DFT results

formula & space group & system & functional & remark & result \\
\hline
monoclinic Bi$_{4}$S$_{3}$Te$_{3}$ & C2/m, No. 12 & - & PBE+D3(BJ) & - & density 7.197 g/cc; average nearest-neighbour interatomic distance 2.861 Å; unit cell dimension a 20.33 Å; lattice constant b 4.189 Å; lattice constant c 7.148 Å; ∠(a, c) of the conventional cell 94.44 degrees \\
orthorhombic CsPbIClBr & Pmmm, No. 47 & +1.5% shear, axes [010] and [100] & HSE06@PBE & - & computed band gap 1.90 eV \\
Pd5GaAs & P4/mmm & - & DFT-PBE & - & density of electronic states g(E) within roughly 0.2 eV on either side of the Fermi level 0.123 states/eV per atom \\
CdHg2Zn2Te5 & Imm2 & +2.25% uniaxial strain along [100], other dimensions held & Stillinger-Weber (force field) & - & E(ε) − E(0) 3.714 meV/atom; longitudinal stress in uniaxial tension (+) or compression (−) 1.671 GPa \\
orthorhombic WMo$_{3}$S$_{8}$ & Pmm2, No. 25 & - & PET-OMat-S+D3(BJ) (machine-learned potential) & - & average volume per atom 17.5 A^3/atom \\
Zr3Ti2N5 & I4/mmm & - & PW91 & - & density of electronic states g(E) within roughly 0.2 eV on either side of the Fermi level 0.416 states/eV per atom \\
orthorhombic GeZrO$_{4}$ & Cmmm, No. 65 & - & DFT (LDA) & - & min. optical phonon freq. at Γ (imag. as negative) 120.2 cm^-1 \\
cubic palladium monogermanide & P2$_{1}$3, No. 198 & - & SevenNet-0 (machine-learned potential) & - & formation energy from the elements -0.42 eV per atom \\
trigonal HfTi$_{4}$Se$_{10}$ & P$\bar{3}$m1, No. 164 & (0001)-plane biaxial strain: +1.5% & r2SCAN+rVV10 & - & density of electronic states g(E) within roughly 0.4 eV on either side of the Fermi level 0.221 states/eV per atom \\
orthorhombic FePtB & Fmmm, No. 69 & - & DFT (LDA) & doubtful: it includes the strain energy of another functional's geometry & formation energy from the elements -0.03 eV per atom \\
trigonal Hg$_{2}$Zn$_{2}$S$_{3}$Se & P3m1, No. 156 & - & DFT-r2SCAN & - & computed band gap 0.59 eV \\
In3NPAs & Cm & +1.6% uniaxial strain along [001], other dimensions held & DFT-PBE & - & average nearest-neighbour interatomic distance 2.357 Å; shortest P–X distance (X in the first shell) 2.567 Å; longest P bond length in the first coordination shell 2.601 Å \\